Calculated properties

formula  symmetry  functional  ΔH_f [eV/atom]
Ti₃VSn₂  #187  r2SCAN  -0.3